* cesium sodium iridium chloride (Cs2NaIrCl6) (space group P-3m1): DFT (r2SCAN) εs 5.6
* CuAgZnSiTe4 (space group I-4): PET-OMat-S (machine-learned potential) mean atomic volume 29.0 Å³ per atom